Computed values

Calculations on MnAlSi in Fdd2 with DFT (r2SCAN) yield a heat of formation of -0.26 eV/atom.
With r2SCAN+rVV10, we obtain for Hf5N4Se4 in P2/m a heat of formation of -1.79 eV/atom.
With DFT (r2SCAN), we obtain for ZnNi5Se in P4/mmm a heat of formation of -0.11 eV/atom.
With r2SCAN+rVV10, we obtain for U5K8Cs2O20 in I4/m a heat of formation of -2.86 eV/atom.
Calculations on LuNa4O2F3 in R-3m with DFT (r2SCAN) yield a heat of formation of -2.99 eV/atom.
Calculations on AlRh4Tm in I4/mmm with DFT (r2SCAN) yield a heat of formation of -0.78 eV/atom.
With DFT (r2SCAN), we obtain for Ga2Mg2La in I4/mmm a heat of formation of -0.52 eV/atom.
Calculations on cubic perovskite CsGeCl3 with r2SCAN+rVV10 yield a heat of formation of -1.58 eV/atom.
With DFT (r2SCAN), we obtain for Mg2LiSi in F-43m a heat of formation of 0.00 eV/atom.
With r2SCAN+rVV10, we obtain for LaTlSe2 in R-3m a heat of formation of -1.65 eV/atom.
With DFT (r2SCAN), we obtain for TaAlO4 in C2/m a heat of formation of -3.20 eV/atom.
Calculations on Sr2LuSbO6 in Fm-3m with DFT (r2SCAN) yield a heat of formation of -2.91 eV/atom.
With r2SCAN+rVV10, we obtain for Ba2BiInS5 in Cmc21 a heat of formation of -1.52 eV/atom.
With r2SCAN+rVV10, we obtain for Pt3K2Te4 in Fmmm a heat of formation of -0.63 eV/atom.
With DFT (r2SCAN), we obtain for PbIrRbH6 in P3m1 a heat of formation of -0.20 eV/atom.
With DFT (r2SCAN), we obtain for SnPd2Mg2 in R-3m a heat of formation of -0.56 eV/atom.
Calculations on HfIn2SiTe in P4/nmm with r2SCAN+rVV10 yield a heat of formation of -0.45 eV/atom.
With DFT (r2SCAN), we obtain for BaEuSiO4 in Pnma a heat of formation of -3.25 eV/atom.
With r2SCAN+rVV10, we obtain for ZnC2N4H2 in P2_1/c a heat of formation of -0.06 eV/atom.
Calculations on SnNaS2 in I-42m with DFT (r2SCAN) yield a heat of formation of -0.79 eV/atom.
Calculations on IrPt2B3 in C2/m with DFT (r2SCAN) yield a heat of formation of -0.16 eV/atom.
Calculations on LaBeO4B in P2_1/c with DFT (r2SCAN) yield a heat of formation of -3.15 eV/atom.
With r2SCAN+rVV10, we obtain for half-Heusler ZnLiSb a heat of formation of -0.42 eV/atom.
Calculations on Al16Rh7Li6 in Fm-3m with DFT (r2SCAN) yield a heat of formation of -0.72 eV/atom.